Simulation summary

With PBEsol+U, we obtain for Cd2SeSO8 (Amm2) (on the lattice of Cu2SeSO8) a calculated lowest direct band-gap energy E_dir of 2.912 eV.